[PBEsol] Al3PAs2 (Imm2), +2% uniaxial strain parallel to [010] (remark: without LO-TO splitting): highest optical phonon frequency at Γ = 409 cm^-1